Calculated properties

r²SCAN0 gives ordered InSb₀.₂₅P₀.₇₅ [No. 215] a computed bandgap energy of 1.5 eV.

r²SCAN+rVV10 gives neutral S on the W site (SW) in ordered Mo₀.₅W₀.₅S₀.₅Se₁.₅ [No. 156] (24-atom supercell, referenced to the pure elements) (remark: doubtful: it includes the strain energy of another functional's geometry) an E_form of 5.8 eV.

rev-vdW-DF2 gives B2CTe [P3m1] a volume of 13 A^3/atom.

GGA-PBE gives a (111) film of Au (about 7 Å thick, with Ag for the outermost Au) a vacuum work function of 4.6 eV.

r²SCAN+rVV10+SOC predicts that neutral Zn on the Hg site (ZnHg) in Hg₂ZnTe₃ [No. 5] (24-atom supercell, referenced to the pure elements) (remark: doubtful: it includes the strain energy of another functional's geometry) has an E_form of -0.3 eV.

HSEsol gives In3Ga2Al3P7N [Cm] a computed bandgap energy of 0.6 eV.

r²SCAN predicts that Pd-site Ag (AgPd) in PdNiSi₂ [No. 31] (1 out of 8) has an energy of substitution of 2.3 eV.

GGA-PBE predicts that the (100) surface of VMnP [P4/nmm] (8.7 Å film) (remark: doubtful) has a N(E) within ~0.2 eV of EF of 0.869 states/eV per atom, a spin polarization near the Fermi level of -3.78 % and a max. atomic spin moment ms of 3.118 μ_B.

PET-OMAD-S (machine-learned potential) predicts that MgHgZn3S5 [R3m] has a lowest ω_opt(Γ) (< 0 if imaginary) of 29.70 cm-1.

GGA-PBEsol predicts that Li₂VAlO₄ [No. 59] (remark: without LO-TO splitting) has a highest Γ-point phonon frequency of 701 cm-1.

optB86b-vdW gives HgIn [R-3m] (under +2.4% of biaxial strain in the (0001) plane) a N(E) within ~0.4 eV of EF of 0.422 states/eV per atom.

GGA-PBEsol predicts that Si-site P (PSi) (site 6 of 9) in ordered Ge₀.₂₅Si₀.₇₅ [No. 156] (x_P = 2.78%) (remark: doubtful: the moment doesn't fit the electron count, so bands are partly filled on this k-mesh) has a M_tot per cell of 0.699 μ_B and a max. atomic spin moment ms of 0.029 μ_B.

GGA-PBE gives O-site P (PO) (site 3 of 8) in ordered Hf₀.₂₅Zr₀.₂₅Ti₀.₅O₂ [No. 6] (1 out of 16) a length of lattice vector a of 5.950 Å, a unit-cell edge length b of 3.897 Å, a unit-cell edge length c of 9.306 Å, an average bond length at the dopant site (2 nearest neighbors) of 2.531 Å and a change in average atomic volume of -5.338 %.

r²SCAN gives TiSb₂ [No. 140] a N(E) within ~0.2 eV of EF of 0.274 states/eV per atom.

PBE+D3(BJ) gives a sheet of As2Te3 [C2/m] (1 layer) a cleavage energy Ecl of 0.6 J/m².

GGA-PBEsol predicts that a sheet of B₆C₃SeS₂ (remark: doubtful) has an electron affinity of 3.7 eV.